DFT results

Calculations on selenium monosulfide in P1 (+3% biaxial strain in the (010) plane) with PBEsol+D3+SOC yield a calculated band gap of 1.38 eV.
With HSE, we obtain for Al3 Cu1 Rh2 W2 in P4mm a calculated band gap of 0.00 eV.
Calculations on germanium monoselenide in P3m1 with LDA (VWN) yield a calculated band gap of 0.00 eV. In the lab, GeSe (orthorhombic) shows a band gap of 1.2 eV (approximate value).
Calculations on Cl1 O3 Rb1 in R3m (on the lattice of CsO3Cl) with r²SCAN yield a calculated band gap of 5.97 eV.